Computed values

We ran mTASK on Li2MnSiO4 (Pmn21) and found that its max. atomic spin moment ms is 4.621 Bohr magnetons.